formula & symmetry & case & experiment & functional & remark & γ_surf [J/m2] \\
\hline
ilmenite-type LiNbO3(0001) slab & R-3 & 4.7 Å slab & - & GGA-PBEsol & - & 0.29 \\
rhombohedral Al2NP(11-20) slab & R3m & 6.9 Å slab & - & PW91 & - & 0.58 \\
YAlO3 & R-3c & (11-20) surface, 5.3 Å film & - & r²SCAN & - & 1.41 \\
monoclinic IrTe2(010) slab & C2/m & 8.0 Å slab & - & r²SCAN & doubtful: it includes the strain energy of another functional's geometry & 1.01 \\
rhombohedral CsRbH2(11-20) slab & R-3m & 4.3 Å slab & - & PBE+D4 & doubtful: it includes the strain energy of another functional's geometry & 0.26 \\
Heusler Co2FeGe & Fm-3m & (110) surface, 6.0 Å film & - & GGA-PBEsol & - & 1.94 \\
hexagonal TaNbP2(11-20) slab & P-6m2 & 10.0 Å slab & - & r²SCAN & doubtful: it includes the strain energy of another functional's geometry & 2.56 \\
trigonal ScGaN2(11-20) slab & P3m1 & 10.1 Å slab & - & r²SCAN & - & 1.45 \\
Heusler TiRu2Al(110) slab & - & 8.5 Å slab & - & r²SCAN & doubtful: it includes the strain energy of another functional's geometry & 2.49 \\
hexagonal LiBC(11-20) slab & P63/mmc & 6.9 Å slab & - & PET-OMAD-S (machine-learned potential) & - & 2.99 \\
In3GaAlAs5 & R3m & (11-20) surface, 8.4 Å film & - & GGA-PBE & doubtful: it includes the strain energy of another functional's geometry & 0.49 \\
rhombohedral Bi(11-20) slab & - & 11.4 Å slab & Bi (phase not stated): mean surface energy = 0.5 J/m² (513 K) & GGA-PBEsol & - & 0.47 \\